crystal & symmetry & case & theory & remark & result \\
\hline
LiAs3O8 & C2/m & - & SevenNet-0 (machine-learned potential) & - & wavenumber of the lowest-lying optical phonon at the Brillouin zone centre (negative if imaginary) -137.5 cm⁻¹ \\
In2GaAl2P5 & R3m & - & DFT (PBEsol) & - & wavenumber of the lowest-lying optical phonon at the Brillouin zone centre (negative if imaginary) 43.38 cm⁻¹ \\
intermetallic MoRh & No. 187 & - & DFT (PBEsol) & - & wavenumber of the lowest-lying optical phonon at the Brillouin zone centre (negative if imaginary) 158.9 cm⁻¹; ab-plane electron-phonon resistivity at 300 K 11.33 μΩ·cm; phonon-limited resistivity along the c axis at 300 K 15.14 μΩ·cm; electron-phonon coupling parameter 0.559; conduction-electron mean free path at 300 K 5.401 nm \\
CsScCdF6 & P312 & - & DFT (PBEsol) & - & wavenumber of the lowest-lying optical phonon at the Brillouin zone centre (negative if imaginary) 56.41 cm⁻¹; relative permittivity ε_r (electronic contribution, averaged over directions) 2.146; polarization-averaged long-wavelength refractive index 1.465; extraordinary minus ordinary refractive index -0.057 \\
intermetallic V2Pd & No. 129 & - & DFT (PBEsol) & - & wavenumber of the lowest-lying optical phonon at the Brillouin zone centre (negative if imaginary) 87.97 cm⁻¹; ab-plane electron-phonon resistivity at 300 K 16.98 μΩ·cm; phonon-limited resistivity along the c axis at 300 K 51.22 μΩ·cm; electron-phonon coupling parameter 0.487; conduction-electron mean free path at 300 K 5.353 nm \\
AgPN2 & No. 122 & P = 12 GPa & DFT (PBEsol) & - & wavenumber of the lowest-lying optical phonon at the Brillouin zone centre (negative if imaginary) 100.5 cm⁻¹; relative permittivity ε_r (electronic contribution, averaged over directions) 6.176; polarization-averaged long-wavelength refractive index 2.485; extraordinary minus ordinary refractive index -0.078 \\
Cd5ZnSeS3Te2 & Cm & -3% biaxial strain in the (010) plane & HSE06 hybrid DFT & - & wavenumber of the lowest-lying optical phonon at the Brillouin zone centre (negative if imaginary) 33.96 cm⁻¹ \\
Cu3AsS4 & No. 215 & biaxial ε_∥ = +0.8%, (001) plane & DFT (PBEsol) & - & wavenumber of the lowest-lying optical phonon at the Brillouin zone centre (negative if imaginary) 80.87 cm⁻¹ \\
MgCdZn2S4 & P-42m & +2% biaxial strain in the (001) plane, other dimensions held & DFT (PBEsol) & - & wavenumber of the lowest-lying optical phonon at the Brillouin zone centre (negative if imaginary) 71.38 cm⁻¹ \\
intermetallic Au2Al & No. 194 & - & PET-OMat-S (machine-learned potential) & - & wavenumber of the lowest-lying optical phonon at the Brillouin zone centre (negative if imaginary) 40.19 cm⁻¹ \\
ordered Mg0.2Cd0.8Se & No. 160 & - & PET-MAD-S 1.6 (machine-learned potential) & - & wavenumber of the lowest-lying optical phonon at the Brillouin zone centre (negative if imaginary) 25.16 cm⁻¹; average lattice thermal conductivity at 300 K 5.884 W m-1 K-1; lattice thermal conductivity perpendicular to the c axis at 300 K 6.330 W m-1 K-1; κ_L along the c axis at 300 K 4.993 W m-1 K-1; direction-averaged lattice contribution to the thermal conductivity at 300 K with every element isotopically pure 6.035 W m-1 K-1 \\
Al5N2P2Sb & No. 160 & uniaxially strained by +2.25% along [11-20] & PET-OMat-S (machine-learned potential) & - & wavenumber of the lowest-lying optical phonon at the Brillouin zone centre (negative if imaginary) 54.42 cm⁻¹ \\
europium carbide EuC2 & No. 139 & (001) biaxial strain, ε_∥ = +3%, ε_⊥ = 0 & r2SCAN meta-GGA & - & wavenumber of the lowest-lying optical phonon at the Brillouin zone centre (negative if imaginary) 186.6 cm⁻¹ \\
MgAgAl4 & C2/m & - & PET-OMat-S (machine-learned potential) & - & wavenumber of the lowest-lying optical phonon at the Brillouin zone centre (negative if imaginary) 75.12 cm⁻¹ \\
niobium tungsten sulfide NbWS4 & No. 38 & - & GFN1-xTB (tight binding) & doubtful: it relaxed to a cell whose proportions differ from the given one's by over 8% & wavenumber of the lowest-lying optical phonon at the Brillouin zone centre (negative if imaginary) 23.23 cm⁻¹ \\
silver tantalum chloride AgTaCl6 & No. 148 & P = 0.5 GPa & PET-OMAD-S (machine-learned potential) & - & wavenumber of the lowest-lying optical phonon at the Brillouin zone centre (negative if imaginary) 49.47 cm⁻¹ \\
scandium sulfide Sc4S & No. 166 & P = 0.5 GPa & r2SCAN meta-GGA & - & wavenumber of the lowest-lying optical phonon at the Brillouin zone centre (negative if imaginary) 83.21 cm⁻¹ \\
intermetallic Nb3Au2 & No. 139 & biaxial ε_∥ = +2.4%, (001) plane & HSE06 hybrid DFT & - & wavenumber of the lowest-lying optical phonon at the Brillouin zone centre (negative if imaginary) 91.86 cm⁻¹ \\
FrK4Br5 & Immm & +3.6% uniaxial strain along [010] & r2SCAN+D3(BJ) & - & wavenumber of the lowest-lying optical phonon at the Brillouin zone centre (negative if imaginary) 23.98 cm⁻¹; relative permittivity ε_r (electronic contribution, averaged over directions) 2.464; polarization-averaged long-wavelength refractive index 1.570 \\
zirconium telluride ZrTe2 & No. 166 & uniaxially strained by -2.4% along [11-20] & rVV10 & - & wavenumber of the lowest-lying optical phonon at the Brillouin zone centre (negative if imaginary) 93.45 cm⁻¹ \\
LaCuOTe & No. 129 & - & r2SCAN+D3(BJ)-ATM & - & wavenumber of the lowest-lying optical phonon at the Brillouin zone centre (negative if imaginary) 21.43 cm⁻¹; relative permittivity ε_r (electronic contribution, averaged over directions) 8.048; polarization-averaged long-wavelength refractive index 2.837 \\
TiGeSi2O8 & Immm & +1.6% biaxial strain in the (001) plane & r2SCAN meta-GGA & - & wavenumber of the lowest-lying optical phonon at the Brillouin zone centre (negative if imaginary) 126.8 cm⁻¹; relative permittivity ε_r (electronic contribution, averaged over directions) 4.446; polarization-averaged long-wavelength refractive index 2.109 \\
intermetallic Ti2Cd & No. 139 & - & HSE06 hybrid DFT & - & wavenumber of the lowest-lying optical phonon at the Brillouin zone centre (negative if imaginary) 101.9 cm⁻¹ \\
Mg2ZrO4 & Pbam & - & DFT (PBEsol) & - & wavenumber of the lowest-lying optical phonon at the Brillouin zone centre (negative if imaginary) 67.09 cm⁻¹; relative permittivity ε_r (electronic contribution, averaged over directions) 3.863; average lattice thermal conductivity at 300 K 4.841 W m-1 K-1; direction-averaged lattice contribution to the thermal conductivity at 300 K with every element isotopically pure 4.881 W m-1 K-1; polarization-averaged long-wavelength refractive index 1.966 \\